1. Sc4GeO8 (#12): SevenNet-l3i5+D3(BJ) (machine-learned potential) (remark: without LO-TO splitting) ω_max(Γ) 687 cm-1
2. SiC (silicon carbide) (#166), +1.6% uniaxial strain along [11-20], other dimensions held: SevenNet-l3i5 (machine-learned potential) frequency of the lowest Γ-point optical mode (negative values denote imaginary frequencies) 233.6 cm-1